First-principles data

At the r2SCAN level, Zn3CuPd2 (P4/mmm, tetragonal) shows a (1/ρ)(dρ/dT) at 300 K of 0.35 % per K, a resistivity ρ at T = 77 K of 1.1 μΩ·cm, a 300 K resistivity of a 8 nm line along the most conductive of the three axes of 20 μΩ·cm, a current-weighted MFP at 300 K of 19 nm, a Drude momentum relaxation time at 300 K of 16 fs and a Wiedemann–Franz electronic thermal conductivity at 300 K of 120 W/(m K).
At the r2SCAN level, Pt5Ba (P6/mmm, hexagonal) shows a (1/ρ)(dρ/dT) at 300 K of 0.35 % per K, a resistivity ρ at T = 77 K of 4.3 μΩ·cm, a 300 K resistivity of a 8 nm line along the most conductive of the three axes of 25 μΩ·cm, a current-weighted MFP at 300 K of 7.8 nm, a Drude momentum relaxation time at 300 K of 12 fs and a Wiedemann–Franz electronic thermal conductivity at 300 K of 35 W/(m K).
At the r2SCAN level, InAuHo (P-62m, hexagonal) shows a (1/ρ)(dρ/dT) at 300 K of 0.34 % per K, a resistivity ρ at T = 77 K of 8.8 μΩ·cm, a 300 K resistivity of a 8 nm line along the most conductive of the three axes of 21 μΩ·cm, a current-weighted MFP at 300 K of 7.4 nm, a Drude momentum relaxation time at 300 K of 10 fs and a Wiedemann–Franz electronic thermal conductivity at 300 K of 19 W/(m K).
According to r2SCAN, SnPtLa (P-62m, hexagonal) has a (1/ρ)(dρ/dT) at 300 K of 0.34 % per K, a resistivity ρ at T = 77 K of 12 μΩ·cm, a 300 K resistivity of a 8 nm line along the most conductive of the three axes of 46 μΩ·cm, a current-weighted MFP at 300 K of 10 nm, a Drude momentum relaxation time at 300 K of 21 fs and a Wiedemann–Franz electronic thermal conductivity at 300 K of 13 W/(m K).
At the r2SCAN level, PdMg2La (Cmcm, orthorhombic) shows a (1/ρ)(dρ/dT) at 300 K of 0.35 % per K, a resistivity ρ at T = 77 K of 8.4 μΩ·cm, a 300 K resistivity of a 8 nm line along the most conductive of the three axes of 39 μΩ·cm, a current-weighted MFP at 300 K of 5.3 nm, a Drude momentum relaxation time at 300 K of 11 fs and a Wiedemann–Franz electronic thermal conductivity at 300 K of 17 W/(m K).
According to r2SCAN, Rh2CaP2 (I4/mmm, tetragonal) has a (1/ρ)(dρ/dT) at 300 K of 0.40 % per K, a resistivity ρ at T = 77 K of 6.7 μΩ·cm, a 300 K resistivity of a 8 nm line along the most conductive of the three axes of 53 μΩ·cm, a current-weighted MFP at 300 K of 4.9 nm, a Drude momentum relaxation time at 300 K of 8.9 fs and a Wiedemann–Franz electronic thermal conductivity at 300 K of 12 W/(m K).
According to PBEsol + SOC, hafnium silicon selenide (HfSiSe) (P4/nmm, tetragonal) has a (1/ρ)(dρ/dT) at 300 K of 0.39 % per K, a resistivity ρ at T = 77 K of 2.9 μΩ·cm, a 300 K resistivity of a 8 nm line along the most conductive of the three axes of 72 μΩ·cm, a current-weighted MFP at 300 K of 22 nm, a Drude momentum relaxation time at 300 K of 33 fs and a Wiedemann–Franz electronic thermal conductivity at 300 K of 31 W/(m K).
According to r2SCAN, V5SiB2 (I4/mcm) has a (1/ρ)(dρ/dT) at 300 K of 0.45 % per K, a resistivity ρ at T = 77 K of 1.2 μΩ·cm, a 300 K resistivity of a 8 nm line along the most conductive of the three axes of 39 μΩ·cm, a current-weighted MFP at 300 K of 7.9 nm, a Drude momentum relaxation time at 300 K of 22 fs and a Wiedemann–Franz electronic thermal conductivity at 300 K of 32 W/(m K).
At the r2SCAN level, MgY3N (Pm-3m, cubic) shows a (1/ρ)(dρ/dT) at 300 K of 0.35 % per K, a resistivity ρ at T = 77 K of 29 μΩ·cm, a 300 K resistivity of a 8 nm line along the most conductive of the three axes of 200 μΩ·cm, a current-weighted MFP at 300 K of 3.4 nm, a Drude momentum relaxation time at 300 K of 11 fs and a Wiedemann–Franz electronic thermal conductivity at 300 K of 5.1 W/(m K).
According to r2SCAN, PtSrGe (P213, cubic) has a (1/ρ)(dρ/dT) at 300 K of 0.35 % per K, a resistivity ρ at T = 77 K of 5.6 μΩ·cm, a 300 K resistivity of a 8 nm line along the most conductive of the three axes of 65 μΩ·cm, a current-weighted MFP at 300 K of 15 nm, a Drude momentum relaxation time at 300 K of 23 fs and a Wiedemann–Franz electronic thermal conductivity at 300 K of 25 W/(m K).
According to PBEsol + SOC, PtLa5Se4 (I4/mmm, tetragonal) has a (1/ρ)(dρ/dT) at 300 K of 0.35 % per K, a resistivity ρ at T = 77 K of 9.5 μΩ·cm, a 300 K resistivity of a 8 nm line along the most conductive of the three axes of 59 μΩ·cm, a current-weighted MFP at 300 K of 6.1 nm, a Drude momentum relaxation time at 300 K of 11 fs and a Wiedemann–Franz electronic thermal conductivity at 300 K of 16 W/(m K).
According to PBEsol + SOC, MoPt2 (Immm) has a (1/ρ)(dρ/dT) at 300 K of 0.36 % per K, a resistivity ρ at T = 77 K of 2.6 μΩ·cm, a 300 K resistivity of a 8 nm line along the most conductive of the three axes of 14 μΩ·cm, a current-weighted MFP at 300 K of 6.2 nm, a Drude momentum relaxation time at 300 K of 9.3 fs and a Wiedemann–Franz electronic thermal conductivity at 300 K of 44 W/(m K).
According to r2SCAN, BiLaS (P4/nmm, tetragonal) has a (1/ρ)(dρ/dT) at 300 K of 0.35 % per K, a resistivity ρ at T = 77 K of 2.8 μΩ·cm, a 300 K resistivity of a 8 nm line along the most conductive of the three axes of 39 μΩ·cm, a current-weighted MFP at 300 K of 20 nm, a Drude momentum relaxation time at 300 K of 13 fs and a Wiedemann–Franz electronic thermal conductivity at 300 K of 50 W/(m K).
At the r2SCAN level, PdSrGe3 (I4mm, tetragonal) shows a (1/ρ)(dρ/dT) at 300 K of 0.35 % per K, a resistivity ρ at T = 77 K of 3.8 μΩ·cm, a 300 K resistivity of a 8 nm line along the most conductive of the three axes of 33 μΩ·cm, a current-weighted MFP at 300 K of 7.7 nm, a Drude momentum relaxation time at 300 K of 8.4 fs and a Wiedemann–Franz electronic thermal conductivity at 300 K of 35 W/(m K).
At the r2SCAN level, InAgPdMg (F-43m, cubic) shows a (1/ρ)(dρ/dT) at 300 K of 0.35 % per K, a resistivity ρ at T = 77 K of 1.3 μΩ·cm, a 300 K resistivity of a 8 nm line along the most conductive of the three axes of 18 μΩ·cm, a current-weighted MFP at 300 K of 16 nm, a Drude momentum relaxation time at 300 K of 12 fs and a Wiedemann–Franz electronic thermal conductivity at 300 K of 120 W/(m K).
At the r2SCAN level, Hf2RhN2 (I4/mmm, tetragonal) shows a (1/ρ)(dρ/dT) at 300 K of 0.40 % per K, a resistivity ρ at T = 77 K of 2.3 μΩ·cm, a 300 K resistivity of a 8 nm line along the most conductive of the three axes of 18 μΩ·cm, a current-weighted MFP at 300 K of 8.8 nm, a Drude momentum relaxation time at 300 K of 11 fs and a Wiedemann–Franz electronic thermal conductivity at 300 K of 45 W/(m K).